DFT results

crystal & space group & system & functional & result \\
\hline
Pd$_5$InAs & P4/mmm, No. 123 & - & r²SCAN & heat of formation -0.53 eV atom⁻¹ \\
YSc$_3$O$_6$ & Ia-3, No. 206 & - & HSE06 & heat of formation -3.70 eV atom⁻¹ \\
Ca5Si2N6 & C2/c & - & the study of doping limits (r²SCAN+rVV10, against HSE06's band edges) & n-type Fermi-level limit below E$_C$ 0.03 eV; lowest Fermi level attainable by p-type doping, referenced to the VBM 0.16 eV \\
(10-10)-oriented La$_2$Al$_7$ surface & P-3m1, No. 164 & - & r²SCAN & specific surface energy 0.96 J/m² \\
GeAs$_2$Se$_4$ & R-3m, No. 166 & - & HSE06 & calculated direct band gap 0.59 eV; calculated band gap including spin-orbit coupling 0.53 eV \\
TiNiRh2 & P4/mmm & (100) surface & r²SCAN & specific surface energy 2.56 J/m² \\
Bi$_2$OSe$_2$ & P4/nmm, No. 129 & - & r²SCAN+rVV10 & net magnetization 0.00 μB/atom \\
(110)-oriented Cu$_9$SbAs$_2$S$_{12}$ surface & I-42m, No. 121 & - & r²SCAN & specific surface energy 0.36 J/m² \\